formula	case	method	remark	equilibrium charge state over the entire bandgap of amorphous InGaZn4O7 [e]
Ga-on-Al substitutional defect near the amorphous Al2O3/amorphous InGaZn4O7 heterointerface	5-coordinated site (all O) in amorphous Al2O3, 1.0 Å away from interface 2	HSE06 hybrid DFT	one site in one model; shallow levels aren't counted	0.00
indium interstitial close to the amorphous HfO2/amorphous InGaZn4O7 interface	2.7 Å into the amorphous HfO2 from interface 1, bonded to 5 O at charge +3, bonded to 2 Hf + 3 O at charge +1	HSE06 hybrid DFT	one site in one model; shallow levels aren't counted	3